zinc-blende GaAs (F4̄3m, #216) by DFT (PBEsol) → lattice parameter a 5.662 Å, crystal density 5.294 g/cm3, mean distance to the closest neighbouring atom 2.452 Å, average nearest-neighbor distance around As (CN = 4) 2.452 Å [lab value: a = 5.653 Å (sphalerite, 298 K), density = 5.3161 g/cm³ (298 K, given as specific gravity)]
zinc-blende ZnSe, at a pressure of 1 GPa by DFT (PBEsol) → lattice parameter a 5.604 Å, crystal density 5.449 g/cm3, mean distance to the closest neighbouring atom 2.426 Å, shortest Zn–neighbor distance in the first coordination shell 2.426 Å, distance from zinc to the furthest atom in its first coordination sphere 2.426 Å, volumetric change -1.431 % [lab value: ZnSe (F-43m) at ambient pressure: density = 5.26 g/cm³ (300 K); ZnSe (cubic, F-43m) at ambient pressure: a = 5.671 Å]
WAlB MAB phase by DFT (PBEsol) → V/N 11.5 Å^3/atom
Al1 C2 Nb1 (P3m1, #156) by DFT (PBEsol) (remark: doubtful: the cell's symmetry or starting geometry may have kept it from a lower structure) → V/N 12.2 Å^3/atom
Al4 Ni3 Rh1 (Im3̄m, #229) by DFT (PBE) → bulk modulus 166 GPa
Al1 Cu1 (P4/mmm, #123) by DFT (PBE) → formation energy per atom -0.15 eV/atom [lab value: Al1 Cu1 (C2/m): formation enthalpy = -9.8 kcal/mol (298 K)]
zinc-blende ZnS (F4̄3m, #216) by HSE06@PBE → calculated E_gap 3.42 eV [lab value: band gap = 3.54 eV (β, 300 K)]
rock-salt PbSe (Fm-3m), at 2 GPa by DFT (PBE) → G_Hill 29.64 GPa, Young's modulus (Voigt–Reuss–Hill average) 75.51 GPa, elastic constant C11 139.0 GPa, elastic constant C12 13.98 GPa, elastic constant C44 17.05 GPa [lab value: PbSe (Fm-3m) at ambient pressure: Young's modulus = 64.3 GPa (polycrystal, resonant ultrasound spectroscopy); PbSe (cubic, Fm-3m) at ambient pressure: C44 = 15.53 GPa (single crystal, 298 K); PbSe (rock salt, Fm-3m) at ambient pressure: shear modulus = 25.3 GPa (ultrasonic sound velocity), C11 = 123.7 GPa (298 K), C12 = 19.3 GPa (298 K)]